First-principles data

clean Pt(111), dicarbonyl(cyclopentadienyl)(ethyl)ruthenium adsorbed, slab cell with a surface area of 1.07 nm² by r2SCAN+rVV10 (remark: its electronic state is in doubt) -> minimum interatomic distance between C of the adsorbed molecule and Pt of the substrate surface 1.98 Å, minimum interatomic distance between Ru of the adsorbed molecule and Pt of the substrate surface 2.93 Å, largest Ru-C bond stretch on adsorption 10 %, net molecular charge in the adsorbed state (Bader partitioning) 0.19 e